First-principles data

TlGaPAs (Pmm2, No. 25), biaxially strained by +1.5% in the (001) plane | PBEsol | longest Tl–neighbour distance in the first coordination sphere: 2.660 Å | relative change in the (001) interplanar spacing: -1.556 %
Sr2CuTl2O6 (Cmce, No. 64), under uniaxial strain of -0.8% in the [010] direction | PBEsol | longest Tl–neighbour distance in the first coordination sphere: 2.106 Å | mean ε_trans: 0.258 %
TlInSeTe (Ima2, No. 46), biaxially strained by -2% in the (010) plane | PBEsol | longest Tl–neighbour distance in the first coordination sphere: 3.534 Å | relative change in the (010) interplanar spacing: 1.878 %
TlCu2TaS4 (Ama2), +2.4% biaxial strain in the (001) plane | PBEsol | longest Tl–neighbour distance in the first coordination sphere: 3.061 Å | relative change in the (001) interplanar spacing: -0.070 %
LiTl2Bi3Se6 (C2/m, No. 12), biaxially strained by -0.75% in the (010) plane | PBE | longest Tl–neighbour distance in the first coordination sphere: 3.225 Å | relative change in the (010) interplanar spacing: 0.474 %
NaTlZn2F6 (Pmm2, No. 25), under an applied pressure of 2.5 GPa | PBEsol | longest Tl–neighbour distance in the first coordination sphere: 2.962 Å | volume change: -2.995 %